Calculated properties

At the PET-OMat-S (machine-learned potential) level, open-framework Si (Si24) (Cmcm) (-0.75% biaxial strain in the (001) plane) shows a min. optical phonon freq. at Γ (imag. as negative) of 57.03 cm-1.